Calculated properties

Au substituting for Pt (Au_Pt) (site 3 of 4) in Mg2RuPt9 (P4/mmm, #123) (substitution level 1/18) was studied in OFR2 (remark: doubtful: it includes the strain energy of another functional's geometry), where its energy of substitution equals 0.4 eV.
Sb substituting for Ge in GeSi7 (P-4m2) (1 in 4) was studied in optB88-vdW (remark: doubtful: it includes the strain energy of another functional's geometry), where its energy of substitution equals 1.1 eV.
I substituting for S (I_S) (site 1 of 2) in Zn5S2SeTe2 (Cm, #8) (substitution level 1/6) was studied in r2SCAN+D4+SOC (remark: doubtful: it includes the strain energy of another functional's geometry), where its energy of substitution equals 2.4 eV.
Within LDA, Pb substituting for Ge (Pb_Ge) in Mo4AlGeC2 (P-6m2, #187) (substitution level 1/4) (remark: doubtful: it includes the strain energy of another functional's geometry) is found to have an energy of substitution of 1.6 eV.